Calculated properties

| crystal | space group | functional | formation energy referenced to the I4/mcm phases of KHBr2 and CsHBr2 [meV per atom] |
|---|---|---|---|
| CsKH2Br4 | I422 | HSE06 hybrid DFT | 11.94 |